At the r²SCAN-D4//ωB97X-D3(BJ) level, the gas-phase dissociative electron attachment e⁻ + MoCp2Me2 → MoCp2Me⁻ + CH3 (remark: not checked against measurements) shows a thermochemical threshold energy at 0 K of 1.00 eV.
At the r²SCAN-D4//PBE0-D3(BJ) level, the gas-phase reaction MoHCl3 → MoCl2 + HCl (remark: not checked against measurements; the products need a change of spin) shows an activation enthalpy at 298 K (one step) of 262.4 kJ/mol.
According to ωB97M-V//ωB97X-D3(BJ), the CCl2I⁺ + F + 2e⁻ channel in electron ionization of gaseous CFCl2I has a thermochemical threshold energy at 0 K of 12.24 eV.
According to DFT-r2SCAN, an O atom (bonded to 1 In and 3 Zn; to 4 Zn without the defect; 3.87 Å from the defect) at interstitial H (charge -1; as a hydroxyl; nearest metals In at 2.3 Å, Zn at 2.4 Å, Zn at 2.5 Å, Zn at 2.5 Å and Zn at 2.6 Å) in a-InZnO (In:Zn = 1:5) (remark: such values missed their lab check; a learned potential made the glass; metals trap two of the electrons, and in HSE06 such forms are almost never as stable as charge +1) has a quadrupole coupling C_Q of ¹⁷O of -1.82 MHz and a field-gradient asymmetry η of 0.81.
According to DFT-HSE06, Nb-substituted orthorhombic Pca2_1 Hf0.5Zr0.5O2 (Nb on 12.5% of cation sites) compensated by vacancies on 3.12% of cation sites (no applied stress, one SQS realization with cell contents Zr14Hf13Nb4O64) has a mean static permittivity (at fixed strain) of 25.6, a static permittivity along the long axis a (at fixed strain) of 21.7, a static permittivity along b (at fixed strain) of 26.1 and a static permittivity along the polar axis c (at fixed strain) of 28.9.
At the rev-vdW-DF2 with HSE06 band edges level, a F substitutional on As in CuAu-ordered GaAlAs2 (P-4m2) (ordered alloy, elemental reference states for all atomic chemical potentials) (remark: not checked against measurements) shows a formation energy with Fermi level in mid gap of -1.86 eV and a most stable charge with Fermi level in mid gap of 0.00 e.
According to r²SCAN + harmonic transition-state theory, an O vacancy near the interface of amorphous HfO2 on amorphous InGaZn4O7 (0.6 Å into the amorphous InGaZn4O7 from interface 1, total charge +1, reaction: H in the O vacancy → the vacancy + H on a nearby anion) (remark: one path at one site in one model; only H's modes are counted; no tunnelling; not checked against measurements) has a kinetic isotope effect on the forward rate, hydrogen over deuterium (at 125 °C) of 2.3 and a kinetic isotope effect on the forward rate, hydrogen over deuterium (at 400 °C) of 1.8.
According to r²SCAN+rVV10//rev-vdW-DF2, CH2OH_ads → HCHO_ads + H_ads on silicon-terminated tetragonal MoSi2(112) (remark: the same calculation in rev-vdW-DF2 missed its lab check) has an activation barrier from the adsorbed reactant of 0.98 eV.
At the PBE0-D3(BJ)/SMD//B3LYP-D4 level, HF-mediated Si–N bond breaking with H3O⁺ participation in the Si(OH)3-NHSiF3 cluster model of SiN_x in aqueous media (with 3 extra water molecules treated explicitly, 1 mol L⁻¹ preassembled etchant, via an associative pathway) (remark: this method missed its lab check) shows a Gibbs energy of the reactant complex relative to the separated reactants (25 °C) of 22.2 kJ/mol, a Gibbs energy of the first transition state relative to the separated reactants (Si-F forms and H transfer, 25 °C) of 56.5 kJ/mol, a Gibbs energy of the first intermediate relative to the separated reactants (adduct, 25 °C) of 34.1 kJ/mol, a Gibbs energy of the second intermediate relative to the separated reactants (adduct, 25 °C) of 10.5 kJ/mol, a Gibbs energy of the third transition state relative to the separated reactants (H transfer, 25 °C) of 39.9 kJ/mol and a Gibbs energy of the third intermediate relative to the separated reactants (adduct, 25 °C) of 20.4 kJ/mol.
At the DFT-HSE06 level, a vacant O site neighboring a vacant Al site in θ-aluminum(III) oxide (charge +2, spin 3/2, on the Al site with 4 O at a mean 1.77 Å and the O site with 3 Al at a mean 1.83 Å, about Cs symmetry, nucleus: Al with 4 O at 1.75 to 1.80 Å, 3.39 Å from the atom with the most spin, mean of 2 alike) (remark: the ground state is unsure) shows a quadrupole coupling eQVzz/h of ²⁷Al of -8.50 MHz, a field-gradient asymmetry η of 0.39, a net spin on the atom (in its Voronoi cell) of -0.003 electrons, a net s spin on the atom (in its PAW sphere) of -0.002 electrons, a net p spin on the atom (in its PAW sphere) of -0.003 electrons and a net d spin on the atom (in its PAW sphere) of 0.001 electrons.
At the HSE06-D3(BJ)//r²SCAN+rVV10 level, the reaction O-ZnEt* + N2O → O-Zn(OEt)* + N2 (oxidant's insertion; following O-H* + ZnEt2 → O-ZnEt* + C2H6; the grafted Zn is bonded to one O and one OH of the surface) on hydroxylated wurtzite ZnO(0001) with 5.6 bridging OH/nm² (cell cross-section 1.08 nm² parallel to the surface) (remark: not checked against measurements; the polar slab has an unscreened field) shows an adsorption energy before reaction (negative if bound) of -0.29 eV, a reaction energy (from the separated reactants to the separated products) of -2.82 eV, a reaction energy (from the separated reactants to the adsorbed products, before desorption) of -3.00 eV and a desorption energy of the gaseous product of 0.18 eV.
At the r²SCAN+rVV10 level, a free-standing (010) slab of polar orthorhombic (Pca21) ZrO2 with 6 cation layers (polar axis: c, biaxial strain: +1.5%, adsorbates: none) (remark: not checked against measurements; it may have no barrier to the lower form; only metastable) shows a polar displacement in the film's middle as a share of the bulk's (along the bulk's direction) of 118 %, a polar displacement of the cations relative to the anions in the film's middle (in-plane magnitude) of 0.324 Å and a polar displacement of the cations relative to the anions in the film's middle (out-of-plane magnitude) of 0.000 Å.
At the a mean-field microkinetic model on r²SCAN+rVV10//rev-vdW-DF2 (worse than guessing on published processes) level, thermally activated (plasma-free) ALD of TaSi2 on TaSi2(10-12) with Si termination, half-cycles in the order TaF5, SiH2Cl2 (doses: 10 Pa for 2 s then 100 Pa for 10 s, with 5 s purges) (remark: this model missed its lab check; some by-products' volatility is assumed; saturation is unsure, as dense layers rebuild the surface; self-limited growth) shows a net Si growth per cycle (200 °C) of 2.3 atoms/nm² and a net Ta growth per cycle (200 °C) of 1.2 atoms/nm².
According to transition-state theory on HSE06-D3(BJ)//r²SCAN+rVV10 with a CCSD(T) cluster correction, the etch step (*Si)3Si• + NF3(g) → (*Si)3SiF + NF2(g) (the dangling bond taking F from NF3) on Si(111) with every top Si atom bearing a single F (simulation cell with a 1.15 nm² cross-section parallel to the surface) (remark: this method missed its lab check on barriers; semilocal DFT tends to lower or remove radicals' barriers) has a log10 of the rate of crossing the barrier in s⁻¹ (from the gas at 1 Torr, per free site, 25 °C) of -2.5, a log10 of the rate of crossing the barrier in s⁻¹ (from the gas at 1 Torr, per free site, 250 °C) of -0.2, a log10 of the rate of crossing the barrier in s⁻¹ (from the gas at 1 Torr, per free site, 600 °C) of 1.3 and a log10 of the rate constant of crossing the barrier in s⁻¹ (from the adsorbed state, 25 °C) of 6.4.
At the HSE06 on r²SCAN geometries level, 3C-SiC (F-43m) with Al on 3.7% of the Si sites (1.8×10²¹ cm⁻³) (periodic array of neutral dopants, at the undoped r2SCAN lattice, no spin-orbit coupling) (remark: not checked against measurements) shows a dopant scattering potential for holes (rms matrix element times cell volume, between states 0.83 Å⁻¹ apart and 0.26 eV from the band edge) of 18 eV Å³.
According to DD-PBE0, O_i in a-In-Ga-Zn-O (In:Ga:Zn = 1:1:2) (site-averaged value) (remark: a learned potential made the glass; not checked against measurements, and a related check on crystals missed) has a transition level below conduction band (0/-2) of 1.46 eV and a transition level above valence band (0/-2) of 2.02 eV.